We ran PBEsol ΔSCF on r2SCAN geometries on a tungsten atom occupying an aluminum lattice site in wurtzite aluminum nitride in P63mc, hexagonal (charge +3, atom: Al with 4 N at 1.86 to 2.02 Å, 3.2 Å from the defect) (remark: such values missed their lab check, which had only other elements) and found that its binding-energy shift of the Al 2p photoemission peak from its position in the defect-free material is 1.64 eV.

When the gas-phase reaction Mn(nacnac)2 → Mn(nacnac) + nacnac (nacnac: N,N'-dimethyl-2,4-pentanediiminato) is calculated with a collision-limit estimate on PBE0-D3(BJ) (remark: not checked against measurements), the log10 of the upper limit to the high-pressure-limit rate constant (s⁻¹) at 200 °C is -23.1, the log10 of the upper limit to the high-pressure-limit rate constant (s⁻¹) at 300 °C is -15.4 and the log10 of the upper limit to the high-pressure-limit rate constant (s⁻¹) at 400 °C is -10.0.

We ran GGA-PBEsol on disorder due to antisite defects in orthorhombic platinum silicide (PtSi) in Pnma, orthorhombic (long-range order parameter 0.90, where 1 is ordered and 0 random) (remark: the perfect host distorts too) and found that its typical spacing from one platinum atom to the closest other platinum atom is 2.83 angstrom, its typical distance d(Pt–Si) to the closest Si atom is 2.41 angstrom and its typical spacing from one silicon atom to the closest other silicon atom is 2.80 angstrom.

We ran r2SCAN+rVV10 on the reaction Ru(chd)(CO)3 → C9H7O3Ru* + H* (by C-H scission; Ru(chd)(CO)3 = tricarbonyl(1,3-cyclohexadiene)ruthenium) on clean C54-TiSi2(001) surface (1.57 nm² cell) (remark: this method missed its lab check on barriers; the slab has a lower form) and found that its transition-state energy referenced to the reactants at infinite separation is -2.27 eV.

When Hf0.5Zr0.5O2 in the antipolar Pbca structure with a cation-site Ce doping level of 6.25% (stress-free, one quasi-random Hf15Zr15Ce2O64 cell) is calculated with GGA-PBEsol, the shortest lattice parameter of the pseudocubic cell is 5.036 angstrom, the intermediate axis length of the pseudocubic unit cell is 5.085 angstrom and the maximum pseudocubic lattice parameter is 5.250 angstrom.

When B on Se's site in 2H-MoSe2 in P63/mmc (with the pure elements as reservoirs) is calculated with HSE (remark: not checked against measurements), the formation energy ΔE_f with the Fermi level at the center of the bandgap is 2.96 eV, the preferred defect charge q with the electron chemical potential at mid-gap is -1 e, the E_f(q = 0, E_F = E_VBM) is 3.44 eV and the E_f(q = -1, E_F = E_VBM) is 3.66 eV.

When a lithium atom occupying a carbon lattice site in 4H-silicon carbide (4H polytype, quasi-cubic (k) C site, charge -1, Li relaxed off the site, like an interstitial beside a vacancy, no free-carrier scattering, 1e20 defects/cm³) is calculated with HSE06 (partly with r2SCAN force constants) + T-matrix and Boltzmann transport (remark: the same calculation in r2SCAN missed its lab check on dopants that give free carriers; from a small supercell, whose images affect the defect strongly), the average phonon-defect scattering rate at 2 THz due to the mass difference only is 0.0023 ns⁻¹, the average phonon-defect scattering rate at 3 THz due to the mass difference only is 0.011 ns⁻¹, the average phonon-defect scattering rate at 4 THz due to the mass difference only is 0.036 ns⁻¹, the average phonon-defect scattering rate at 6 THz due to the mass difference only is 0.19 ns⁻¹, the average phonon-defect scattering rate at 8 THz due to the mass difference only is 0.74 ns⁻¹ and the average phonon-defect scattering rate at 12 THz due to the mass difference only is 1.4 ns⁻¹.

We ran HSE06 (relaxed in HSE06) on a single water molecule incorporated molecularly or as two hydroxyl groups in amorphous indium gallium zinc oxide (In:Ga:Zn = 1:2:1) (at a site beside a void where it rests at charge 0 as two hydroxyls, with O bonded to Ga at 1.88 Å, Ga at 1.90 Å, and O bonded to Ga at 1.98 Å, Ga at 2.00 Å) (remark: a learned potential made the glass; not checked against measurements, and a related check on crystals missed; one site in one model) and found that its E_2OH − E_molecule is -0.56 eV.

When the aqueous cleavage of the Si-Ge bond of SiH2(OH)-Ge(GeH3)3 (a cluster model of SiGe) by F⁻ (3 further explicit waters, etchant at 1 mol/L, associative path) is calculated with ωB97M-V/SMD//B3LYP-D4 (remark: this method missed its lab check), the E_el(reactant complex) − E_el(separated reactants) is -48.6 kJ mol⁻¹, the electronic energy of transition state 1 (silicon–fluorine bond formation) referenced to the infinitely separated reactants is -22.1 kJ mol⁻¹, the electronic energy of the first intermediate (adduct) relative to the separated reactants is -57.2 kJ mol⁻¹, the second-step (Si–Ge bond scission) transition-state electronic energy relative to the reactants at infinite separation is -51.2 kJ mol⁻¹, the ΔE_el(separated reactants → IM2, bond broken and new group on the central atom) is -74.9 kJ mol⁻¹ and the third-step (H transfer) transition-state electronic energy relative to the reactants at infinite separation is -36.2 kJ mol⁻¹.

We ran B2GP-PLYP-D3(BJ)//ωB97X-D3(BJ) on the gas-phase dissociative ionization e⁻ + SiMe2Cl → SiMe2⁺ + Cl + 2 e⁻ (remark: not checked against measurements) and found that its thermochemical onset at 0 K is 11.45 eV.

When the gas-phase dissociative ionization e⁻ + MoCp(CO)2(NO) → Mo(CO)2(NO) + Cp⁺ + 2 e⁻ is calculated with r2SCAN-D4//ωB97X-D3(BJ) (remark: not checked against measurements; the double hybrid and the other functionals disagree), the thermochemical onset at 0 K is 13.01 eV.

When a surface Ru atom (bonded to 6 Al and 4 Ru, and to C of the adsorbate; 0.1 Å above the adsorbate-free surface's top heavy atom; one of 2 alike) beside reacted InMe3 (split into CH3In (on Al and Ru) and 2 × CH3 (on Al and Ru)) on clean (110)-oriented RuAl surface (coverage 1.00 per nm²) is calculated with PBEsol ΔSCF on r2SCAN+rVV10 geometries (remark: its lab check passed, but had no case like this; its calibration, in a metal, may not carry over; other products may be lower), the Ru 3d5/2 core-level binding energy (CLBE, Fermi-level reference, aligned to one measured peak) is 278.80 eV.

We ran r²SCAN on an In atom (bonded to 5 O; to 4 O without the defect; 3.46 Å from the defect) at interstitial H (charge +1; as a hydroxyl; nearest metals In at 2.7 Å, In at 2.8 Å, In at 3.1 Å, In at 3.2 Å and In at 3.2 Å) in amorphous In2O3 (remark: such values missed their lab check, which had only other elements; a learned potential made the glass; includes a lasting rearrangement of the glass; the sign means little, as η is near 1) and found that its quadrupole coupling constant C_Q of ¹¹⁵In is -259 MHz and its asymmetry parameter of the nuclear quadrupole interaction is 0.93.

We ran LC-ωPBE-D3(BJ)/SMD//B3LYP-D4 on the aqueous cleavage of the Si-Si bond of Si(SiH3)F2-SiH3 (a cluster model of silicon) by HCl (3 further explicit waters, etchant at 1 mol/L, its parts already together, associative path) (remark: this method missed its lab check; in ωB97M-V/SMD it lies below a neighboring minimum, so is no barrier from that side) and found that its activation free energy ΔG‡ from the isolated reactants to TS1 at 25 °C (H transfer with formation of the Si-Cl bond) is 19.3 kJ mol⁻¹.

We ran rev-vdW-DF2 on the CH3CH2CH3/Co(0001) adsorption system (remark: this method missed its lab check on binding energies) and found that its harmonic free energy of adsorption at 10 Pa and 200 °C is 0.72 eV, its harmonic free energy of adsorption at 10 Pa and 300 °C is 0.94 eV and its harmonic free energy of adsorption at 10 Pa and 400 °C is 1.15 eV.

When a vanadium interstitial in hexagonal vanadium disilicide (VSi2) in P6222, hexagonal is calculated with RPBE + transition-state theory with r2SCAN vibrations (remark: the same calculation in r2SCAN missed its lab check on diffusion in compounds; a lower path may exist), the log10 of the basal-plane defect diffusion coefficient in cm²/s at 300 °C is -12.6.